Simulation summary

| Formula | Symmetry | Case | lab value | Theory | Remark | Result |
|---|---|---|---|---|---|---|
| YSn<sub>2</sub>N<sub>3</sub> | #139 | - | - | rev-vdW-DF2 | - | volume per atom 14.5 Å3/atom |
| ordered Si<sub>0.5</sub>Ge<sub>0.5</sub>O<sub>2</sub> | #1 | at a pressure of 6 GPa | - | HSE06 hybrid DFT | - | volume per atom 11.7 Å3/atom |
| LiAlO2 | I-42d | - | - | HSE06 hybrid DFT | - | lowest optical phonon frequency at Γ (imaginary shown as negative) 305.0 cm⁻¹ |
| SrYIr4 | F-43m | - | - | GGA-PBEsol | - | volume per atom 18.0 Å3/atom |
| CaOF | C2/m | - | - | GGA-PBEsol | - | static relative permittivity 8.5 |
| Hf2ScCu3Al6 | C2/m | - | - | PET-MAD-S 1.6 (machine-learned potential) | - | volume per atom 15.8 Å3/atom |
| Ga<sub>7</sub>P<sub>5</sub>Sb<sub>2</sub> | #160 | - | - | GGA-PBEsol | - | volume per atom 22.4 Å3/atom |
| CaHgO<sub>2</sub> | #194 | - | - | LAK | - | E<sub>f</sub> -1.90 eV atom⁻¹ |
| ordered Rb<sub>0.5</sub>Cs<sub>0.5</sub>ScSe<sub>2</sub> | #187 | - | - | vdW-DF3-opt2 | - | calculated band gap E<sub>g</sub> 1.34 eV |
| HfGeSe4 | I41/a | -1.2% uniaxial strain along [100] | - | HSE06 hybrid DFT | - | volume per atom 22.5 Å3/atom |
| La<sub>3</sub>YO | #221 | - | - | GGA-PBEsol | - | lowest optical phonon frequency at Γ (imaginary shown as negative) 91.27 cm⁻¹; EPC constant λ 0.621; electron mean free path λ (300 K) 5.187 nm |
| Rh<sub>7</sub>Ga | #225 | - | - | GGA-PBEsol | - | speed of sound (longitudinal, polycrystalline) 6.163 km/s; transverse sound velocity v<sub>t</sub> of the polycrystalline aggregate 3.402 km/s; Debye temperature from elastic constants 473.8 K |
| Na<sub>3</sub>Cd<sub>2</sub>Cl<sub>7</sub> | #139 | - | - | r2SCAN meta-GGA | doubtful | harmonic mean of the directional hole effective masses 2.106 m₀ |
| Cd<sub>2</sub>ZnTe<sub>3</sub> | #44 | - | - | SCAN+rVV10 | - | volume per atom 32.1 Å3/atom |
| TaMnRu<sub>2</sub> | #123 | - | - | r2SCAN-L | - | electronic density of states near the Fermi level (within about 0.2 eV) 0.489 states/eV per atom; average Fermi velocity 3.600 10⁵ m/s; electron spin polarization in an energy window around E<sub>F</sub> 61.58 %; largest local magnetic moment (spin contribution) 3.528 Bohr magnetons |
| ZrTiS2Se2 | P3m1 | - | - | r2SCAN+rVV10 | - | harmonic mean of the directional hole effective masses 0.192 m₀ |
| iron digermanide (FeGe<sub>2</sub>) | #136 | - | - | SevenNet-0 (machine-learned potential) | - | lowest optical phonon frequency at Γ (imaginary shown as negative) -60.93 cm⁻¹ |
| ordered Ba<sub>0.25</sub>Sr<sub>0.5</sub>Ca<sub>0.25</sub>Se | #10 | - | - | GGA-PBEsol | - | static relative permittivity 13.4 |
| HfZrMoAu | F-43m | - | - | PET-OMat-S (machine-learned potential) | - | G<sub>VRH</sub> 53.35 GPa; modulus of elasticity (Hill average) 143.4 GPa; stiffness matrix element C11 202.7 GPa; stiffness matrix element C12 128.6 GPa; stiffness matrix element C44 68.11 GPa; Poisson's ratio (Voigt–Reuss–Hill average) 0.344 |
| La2HfZrN2O4 | C2 | - | - | HSE06 hybrid DFT | doubtful: it includes the strain energy of another functional's geometry | energy of mixing ΔE<sub>mix</sub> (reference states: LaHfNO<sub>2</sub> and LaZrNO<sub>2</sub>, both in space group I212121) 0.762 meV atom⁻¹ |
| MgAg<sub>4</sub>P<sub>2</sub> | #136 | - | - | rVV10 | - | electronic density of states near the Fermi level (within about 0.4 eV) 0.141 states/eV per atom |
| RhIn2 | P4/mmm | - | - | HSE06 hybrid DFT | - | stiffness matrix element C13 76.01 GPa; stiffness matrix element C33 225.1 GPa; stiffness matrix element C44 40.23 GPa; Poisson's ratio (Voigt–Reuss–Hill average) 0.307; speed of sound (longitudinal, polycrystalline) 4.447 km/s; transverse sound velocity v<sub>t</sub> of the polycrystalline aggregate 2.348 km/s |
| beta-beryllium monoxide | - | - | BeO (P63mc): band gap = 10.6 eV | optPBE-vdW | - | calculated band gap E<sub>g</sub> 7.23 eV |
| Y<sub>3</sub>Sc<sub>3</sub>CuSi<sub>2</sub> | #189 | - | - | HSE06 hybrid DFT | - | calculated band gap E<sub>g</sub> 0.00 eV |